Computed values

[collision-limit rate theory on ωB97M-V//ωB97X-D3(BJ)] gas-phase ligand exchange ScCp2Cl + BH3 → ScHCp2 + BH2Cl (remark: not checked against measurements; no saddle was found, and the real rate may be far lower): log10 of an upper bound on the fraction of collisions that lead to reaction at 100 °C in the high-pressure limit = -15.6, log10 of an upper bound on the fraction of collisions that lead to reaction at 200 °C in the high-pressure limit = -12.2, log10 of an upper bound on the fraction of collisions that lead to reaction at 300 °C in the high-pressure limit = -10.0, log10 of an upper bound on the fraction of collisions that lead to reaction at 400 °C in the high-pressure limit = -8.4
[PBEsol] homoepitaxial Ru adatom at the A step of Ru(0001) (square microfacet, Sb in every third edge site) (remark: the same calculation in r2SCAN+rVV10 missed its lab check on metal adatoms; functionals disagree on its spin; the added element's arrangement is assumed; one such structure, met by chance): atomic adsorption energy with respect to the isolated atom, once incorporated into or reconstructing the surface = -7.968 eV
[HSE06-D3(BJ)//r2SCAN+rVV10] fluorinated monoclinic HfO2(001), with 7.6 bridging F per nm², etch step *HfF2 + *O + HF(g) + H2O(g) → *HfF2-F + *O-H + H2O(g) (HF splitting its H-F bond over HfF2 and O, with H2O as the proton's relay), A = 1.06 nm² per surface cell (remark: not checked against measurements; no saddle was found; the barrier from the intact adsorbed state is unknown; the surface is metastable, as it has a lower form): overall barrier including desorption (largest rise from any state to a later one) = 0.64 eV
[TASK] V_In + 3 H near the a-Al₂O₃/a-In₃GaZn₂O₈ interface, 2.3 angstroms inside the In₃GaZn₂O₈ (amorphous) from interface 1 (remark: one site in one model; shallow levels aren't counted): thermodynamically stable charge state with EF at the valence band maximum of amorphous In₃GaZn₂O₈ = 2 e, charge state of lowest formation energy at the conduction band minimum of amorphous In₃GaZn₂O₈ = 0.00 e
[PBE0-D3(BJ)] gas-phase reaction Pt(acac)2 + HF → PtF(acac) + Hacac, acac: acetylacetonato: imaginary frequency of the transition state (absolute value) = 228 1/cm, breaking F-H bond length in the transition state = 0.985 Å, breaking Pt-O bond length in the transition state = 2.537 Å, transition-state O-H bond length (bond being formed) = 1.424 Å, transition-state Pt-F bond length (bond being formed) = 2.379 Å
[r2SCAN+rVV10] clean Cu(111), reaction CH3S* → CH3* + S* at a full inhibitor layer of methanethiol (bound by MeSH → CH3S* + ½ H2; 6.1 per nm²), slab cell with a surface area of 1.48 nm² (remark: this method missed its lab check on layers' densities and losses; other bonds change too; the products may lie far above their lowest places): ΔE_rxn (adsorbed products) = 0.41 eV
[DD-PBE0 on HSE06 geometries] GaN, Mg substituting for Ga, charge 0, spin 1/2, about C1 symmetry, nucleus: Ga with 4 N at 1.91 to 1.96 Å, 1.91 Å from the atom with the most spin, mean of 2 alike, the higher in isotropic coupling's size of 2 such (remark: may not be the lowest state of this charge; the cell is far too small for this state): e²qQ/h for ⁶⁹Ga = -11.0 MHz, net unpaired spin inside the atomic Voronoi polyhedron = -0.001 electrons
[r2SCAN+rVV10] SiH₂Cl₂ on fluorinated m-ZrO₂(1̄11), surface F density 18.0 × 10¹⁴ cm⁻², molecular adsorption, coverage 0.75 nm⁻² (remark: not checked against measurements; the surface is metastable, as it has a lower form): adsorption energy E_ads (negative = exothermic) = -0.45 eV
[DD-r2SCAN] OZn, Pd substituting for Zn, total magnetic moment 2 μB for q = +2 and 3 μB for q = +1 (remark: a lower electronic state was found; such values missed their lab check): vertical transition energy for radiative electron capture, initial charge state +2 = 1.38 eV, vertical valence-band-to-defect transition energy, initial charge +2 = 1.97 eV
[PBEsol] anatase cell of 12 TiO₂ units with 4 of its Ti sites occupied by Ta and 1 left vacant, most stable of the configurations tested, unstressed P1 structure, axes as in ideal anatase with a ≤ b, single-domain constant-strain values at 0 K (remark: the same calculation in r2SCAN+rVV10 missed its lab check): isotropic average of the static dielectric tensor = 47.5, static dielectric tensor component εaa = 59.6, zero-frequency dielectric constant for E ∥ b = 60.1, static dielectric constant along c = 22.6
[LC-ωPBE-D3(BJ)/SMD//B3LYP-D4] acid attack by aqueous H₃O⁺ on the silicon nitride model cluster Si(NH₂)₃-NHSi(OH)₃ with hydrolysis of its Si–N bond, 3 additional explicit H₂O, etchant at 1 mol L⁻¹, associative reaction path (remark: this method missed its lab check; probably overstates the barrier, as another protonated group would leave first; ωB97M-V's Si-N barriers are far below those from measured etch rates): Gibbs energy of activation at 25 °C taken as the largest increase from the reactants or any preceding minimum = 62.9 kJ/mol, common logarithm of the transition-state theory (TST) rate per bond per second in 1 molar etchant at 25 °C = 1.8
[ωB97M-V/SMD//B3LYP-D4] F⁻-assisted hydrolysis of the Si–N bond in the silicon nitride cluster model Si(NH₂)₃-NHSiH₃ in aqueous solution, 3 additional explicit H₂O, etchant at 1 mol L⁻¹, associative reaction path (remark: this method missed its lab check; ωB97M-V's Si-N barriers are far below those from measured etch rates): Gibbs energy of activation at 25 °C taken as the largest increase from the reactants or any preceding minimum = 89.0 kJ/mol, common logarithm of the transition-state theory (TST) rate per bond per second in 1 molar etchant at 25 °C = -2.8, common logarithm of the per-bond second-order rate constant k2 in L mol⁻¹ s⁻¹ (Eyring theory, 25 °C, infinite dilution) = -2.8